Computed values

According to HSE06 hybrid DFT, monoclinic Ni2BC (Cc, no. 9) has a calculated bandgap energy of 0.00 eV.